Computed values

At the DFT (r2SCAN) level, MnCdNi₂ (I4/mmm) shows a ΔEf of -0.04 eV atom⁻¹.
According to EAM (force field), Ag₅Pd₃Al (Imm2) has a V/N of 16.0 Å³ per atom.